{"compound": "freestanding (101)-oriented tetragonal Hf0.5Zr0.5O2 (P42/nmc) thin film with a thickness of 5 cation layers", "system": "layered order with alternate Hf and Zr planes, 3.6 × 3.6 × 5.2 Å reference cell for indices, 2×1 in-plane repeat, no surface passivation", "method": "r2SCAN+rVV10", "remark": "not checked against measurements", "mean bond length in cation layer 1 (counted from the surface, mean of both faces) [Å]": 2.159, "mean bond length in cation layer 2 (counted from the surface, mean of both faces) [Å]": 2.156, "mean bond length in cation layer 3 (counted from the surface, mean of both faces) [Å]": 2.157}
{"compound": "Pca2_1 HfO2 (111) slab in vacuum (5 cation layers)", "system": "polar axis c, with 1 × (O²⁻ added on the positive face and O²⁻ taken off on the negative face) per 45 Å² cell", "method": "r2SCAN+rVV10", "remark": "not checked against measurements", "mean bond length in cation layer 1 (counted from the polarization's positive face) [Å]": 2.097, "mean bond length in cation layer 2 (counted from the polarization's positive face) [Å]": 2.135, "mean bond length in cation layer 3 (counted from the polarization's positive face) [Å]": 2.155, "mean bond length in cation layer 4 (counted from the polarization's positive face) [Å]": 2.128, "mean bond length in cation layer 5 (counted from the polarization's positive face) [Å]": 2.085}
{"compound": "freestanding (112)-oriented tetragonal ZrO2 (P42/nmc) thin film with a thickness of 8 cation layers", "system": "planes indexed using lattice constants 3.6, 3.6, 5.2 Å, surface oxygen replaced by NH, 3 on each face of the 37 Å² cell", "method": "r2SCAN+rVV10", "remark": "not checked against measurements", "mean bond length in cation layer 1 (counted from the surface, mean of both faces) [Å]": 2.147, "mean bond length in cation layer 2 (counted from the surface, mean of both faces) [Å]": 2.148, "mean bond length in cation layer 3 (counted from the surface, mean of both faces) [Å]": 2.176, "mean bond length in cation layer 4 (counted from the surface, mean of both faces) [Å]": 2.150}
{"compound": "freestanding (0001)-oriented α-Al2O3 (corundum structure, R-3c) film 8 cation layers thick", "system": "indexed with a = 4.8 Å, b = 4.8 Å, c = 13.0 Å, O adatoms in a peroxo configuration, 1 per 20 Å² cell on each face", "method": "r2SCAN+rVV10", "remark": "not checked against measurements", "mean bond length in cation layer 1 (counted from the surface, mean of both faces) [Å]": 1.811, "mean bond length in cation layer 2 (counted from the surface, mean of both faces) [Å]": 1.901, "mean bond length in cation layer 3 (counted from the surface, mean of both faces) [Å]": 1.900, "mean bond length in cation layer 4 (counted from the surface, mean of both faces) [Å]": 1.898}
{"compound": "substrate-free film of 10 cation layers cut parallel to (11-20) from a wurtzite-type AlN crystal (P63mc)", "system": "each surface carrying 3 added H2O per 27 Å²", "method": "r2SCAN+rVV10", "remark": "not checked against measurements", "mean bond length in cation layer 1 (counted from the surface, mean of both faces) [Å]": 1.795, "mean bond length in cation layer 2 (counted from the surface, mean of both faces) [Å]": 1.850, "mean bond length in cation layer 3 (counted from the surface, mean of both faces) [Å]": 1.883, "mean bond length in cation layer 4 (counted from the surface, mean of both faces) [Å]": 1.889, "mean bond length in cation layer 5 (counted from the surface, mean of both faces) [Å]": 1.887}
{"compound": "isolated slab of 6 cation layers cleaved from bulk rutile TiO2 (P42/mnm) along the (100) plane", "system": "peroxo groups on both faces, from 2 extra O on each per 54 Å², 2×2 cell", "method": "r2SCAN+rVV10", "remark": "not checked against measurements", "mean bond length in cation layer 1 (counted from the surface, mean of both faces) [Å]": 1.947, "mean bond length in cation layer 2 (counted from the surface, mean of both faces) [Å]": 1.946, "mean bond length in cation layer 3 (counted from the surface, mean of both faces) [Å]": 1.950}
{"compound": "free-standing (110) film of 7 cation layers cut from zinc blende (F-43m) GaN", "system": "clean slab, indexed to a 4.5 × 4.5 × 4.5 Å bulk cell", "method": "r2SCAN+rVV10", "remark": "not checked against measurements", "mean bond length in cation layer 1 (counted from the surface, mean of both faces) [Å]": 1.868, "mean bond length in cation layer 2 (counted from the surface, mean of both faces) [Å]": 1.949, "mean bond length in cation layer 3 (counted from the surface, mean of both faces) [Å]": 1.954, "mean bond length in cation layer 4 (counted from the surface, mean of both faces) [Å]": 1.948}